Computed values

formula & space group & theory & volume [Å^3/atom] \\
\hline
Rb4Pb2Ti3O7 & P-1 & r2SCAN & 23.6 \\